* Ac₂MgO₄ (I4/mmm, #139): HSE06 hybrid DFT net moment 0.00 μB per atom
* monoclinic K2TeBr6 (P21/c): r2SCAN+rVV10 energy to give off solid Br 0.62 eV per atom, mass that the first step gives off as Br 46.6 %
* Li2HfS3 (Immm): DD-RSH-CAM with spin-orbit coupling computed band gap 2.29 eV
* Th4Pa3Ru3 (P63mc): r2SCAN meta-GGA bulk modulus 82 GPa
* GeSc₂Zn (Fm3̄m, #225): r2SCAN meta-GGA energy of formation -0.55 eV per atom
* KO₈S₂Sc (C2/m, #12): an optimally tuned hybrid computed band gap 9.11 eV
* InO₈Rb₃V₂ (P3̄m1, #164): HSE06 hybrid DFT computed least direct gap 5.07 eV
* Cl₅MoN₁₀Tc (Pm, #6): r2SCAN meta-GGA volume 20.4 Å³ per atom